## rock-salt ZrN [Fm-3m], (110) facet, 9.6 Å film
WC results
density of states within about 0.2 eV of the Fermi level: 0.343 states/eV per atom